First-principles data

| compound | symmetry | system | method | result | experimental value |
|---|---|---|---|---|---|
| MgCd$_2$ZnSe$_4$ | I-4, no. 82 | - | Boltzmann equation in r²SCAN+rVV10 | share of the lattice thermal conductivity that is tunnelling between modes at 300 K by the Boltzmann equation in r2SCAN 1.79 %; ratio of the lattice thermal conductivity in r2SCAN with dispersion forces at 300 K in the best direction to that in the worst 1.09; lattice thermal conductivity in r2SCAN with dispersion forces at 300 K in the worst direction 4.80 W/(m K); mean width of the phonons, as a share of their frequency, in r2SCAN with dispersion forces at 300 K 1.5 %; mean lattice thermal conductivity at 300 K by the Boltzmann equation in r2SCAN 5.07 W/(m K) | - |
| LiCoN | Pnma, no. 62 | - | DFT (r2SCAN) | bulk modulus 68 GPa | - |
| CdZn4Se4S | I-4 | temperature: 300 | Boltzmann equation in r²SCAN | mean lattice thermal conductivity in r2SCAN at 300 K 7.6 W/(m K); lattice thermal conductivity in its worst direction at 300 K by the Boltzmann equation in r2SCAN 7.06 W/(m K); ratio of the best direction's lattice thermal conductivity to the worst's at 300 K by the Boltzmann equation in r2SCAN 1.11; mean width of the phonons, as a share of their frequency, at 300 K by the Boltzmann equation in r2SCAN 1.42 %; share of the lattice thermal conductivity that is tunnelling between modes at 300 K by the Boltzmann equation in r2SCAN 1.71 % | - |
| Th$_2$GeSi | Pmc2$_1$, no. 26 | - | DFT (r2SCAN) | volume 25 Å³ per atom | - |
| wurtzite magnesium selenide | - | - | hybrid DFT (HSE06) | calculated band gap 3.7 eV | MgSe (zinc blende, F-43m): band gap = 4.05 eV (300 K) |
| GaGeO$_3$ | P-31m, no. 162 | - | DFT (r2SCAN) | lattice thermal conductivity in its best direction at 300 K by the Boltzmann equation in r2SCAN 30.03 W/(m K) | - |
| Zn$_2$AuAlS$_4$ | I-42m, no. 121 | - | hybrid DFT (HSE06) | formation energy -0.8 eV per atom | - |
| Ca$_5$ZnO$_6$ | C2/m, no. 12 | temperature: 300, grain: 20 | Boltzmann equation in PBEsol | mean width of the phonons, as a share of their frequency, at 300 K by the Boltzmann equation in PBEsol 22.38 % | - |